Calculated properties

1. Mo(110): cyclo[CH<sub>2</sub>CH<sub>2</sub>CH<sub>2</sub>CH<sub>2</sub>CH]* → cyclo[CH<sub>2</sub>CH<sub>2</sub>CH<sub>2</sub>CHCH]* + H*: optB88-vdW//rev-vdW-DF2 (remark: the same calculation in rev-vdW-DF2 missed its lab check) activation barrier from the adsorbed reactant 0.25 eV
2. loss of one H atom from adsorbed CH<sub>3</sub>CNCH<sub>3</sub> to the Ru(10-11) surface, leaving CH<sub>3</sub>NCCH<sub>2</sub>* and H*: rev-vdW-DF2 (remark: this method missed its lab check) activation barrier from the adsorbed reactant 0.42 eV
3. loss of one O atom from adsorbed OBO to the Rh(111) surface, leaving BO* and O*: RPBE//rev-vdW-DF2 activation barrier from the adsorbed reactant 1.49 eV
4. the reaction CNH2* → CNH* + H* on Cu(111): RPBE//rev-vdW-DF2 activation barrier from the adsorbed reactant 1.63 eV
5. Ir(211): cyclo[CH(O)CHCH<sub>2</sub>CHCHCH]* → cyclo[CCH(O)CHCH<sub>2</sub>CHCH]* + H*: RPBE//rev-vdW-DF2 activation barrier from the adsorbed reactant 1.46 eV